Computed values

Calculations on CaCuRuSi2 [I-4m2] with r²SCAN yield a density of 5.309 g/cm³, a mean distance to the nearest neighbour of 2.525 Å, a lattice constant a of 4.017 Å, a lattice constant c of 10.11 Å and a mean distance from the Cu site to its 4 nearest neighbours of 2.380 Å.

Calculations on In4Al3NP6 [R3m] with r²SCAN+rVV10 (remark: doubtful: the gap is so narrow that the bands may be crossed or inverted) yield a computed smallest direct gap of 0.080 eV.

Calculations on InSbGeTe4 [R3m, #160] (ε_biax = -1% in the (0001) plane) with HSEsol+SOC yield a computed smallest direct gap of 0.468 eV.

With HSE, we obtain for HfTiSi4 [C2/m, #12] a computed band gap of 0.0 eV.

With PBEsol+SOC, we obtain for WHfTiO6 [P312, #149] a density of states within about 0.2 eV of the Fermi level of 0.441 states/eV per atom, a largest spin moment on one atom of 0.818 μB and a largest orbital moment on one atom, in size of 0.261 μB.

With r²SCAN+D3(BJ), we obtain for monoclinic Cu2SiS3 [Cc] a mean electronic relative permittivity of 7.895 and a long-wavelength refractive index (mean over directions) of 2.810.

With evGW@r²SCAN, we obtain for Sr2CN2BrI [Cm] a computed smallest direct gap of 6.995 eV.

Calculations on CdNiC2O6 [R-3] (-2% biaxial strain in the (0001) plane) with r²SCAN yield a net magnetic moment of 0.2 μB per atom.